Simulation summary

[r²SCAN] tetragonal NiZn₃ in I4/mmm, No. 139, on the lattice of NiAu3: average v_F = 7.834 10⁵ m/s, largest atomic spin magnetic moment = 0.000 Bohr magnetons
[GGA-PBEsol] rhombohedral Li₇TaO₆ in R3, No. 146: theoretical direct gap E_g,dir = 4.666 eV
[r²SCAN] CeAu2P2 in I4/mmm: E_f = -0.5 eV/atom
[MACE-MPA-0 (machine-learned potential)] orthorhombic Cu₅Hg in Cmmm, No. 65: E_f = 0.1 eV/atom
[M06-SX] CaCdZnSe3 in Imm2: theoretical band gap = 2.4 eV
[HSE] monoclinic K₃BSb₂ in C2/c, No. 15: calculated density = 2.741 g/cm3, mean nearest-neighbour (NN) spacing = 2.668 angstrom, a = 10.40 angstrom, b-axis length = 9.635 angstrom, length of lattice vector c = 9.675 angstrom, cell angle beta (conventional cell) = 111.8 degrees
[AM05+SOC] cubic Sr₂MnReO₆ in Fm-3m, No. 225, at 16 GPa (remark: doubtful): DOS near E_F (about ±0.2 eV) = 0.333 states/eV per atom, largest atomic spin magnetic moment = 2.331 Bohr magnetons, maximum magnitude of the site-projected orbital moment = 0.069 Bohr magnetons
[r²SCAN] Hg2CdTe3 in P-3m1: calculated density = 8.782 g/cm3, mean nearest-neighbour (NN) spacing = 3.030 angstrom, a = 4.309 angstrom, length of lattice vector c = 10.54 angstrom, average distance from the Cd site to its 6 nearest neighbors = 3.025 angstrom